First-principles data

GeTe [R3m], polar rhombohedral structure, in compression along [2-1-10], other stresses relaxed / DFT (r2SCAN) (remark: past the first instability in r2SCAN) / distance between the Ge-Te neighbours that the load stretches most (at 14% compressive strain) 3.691 Å / distance between the Ge-Te neighbours that the load stretches most (at 16% compressive strain) 3.723 Å / distance between the Ge-Te neighbours that the load stretches most (at 18% compressive strain) 3.746 Å / distance between the Ge-Te neighbours that the load stretches most (at 19% compressive strain) 3.747 Å / distance between the Ge-Te neighbours that the load stretches most (at 19.5% compressive strain) 3.731 Å / distance between the Ge-Te neighbours that the load stretches most (at 20% compressive strain) 3.676 Å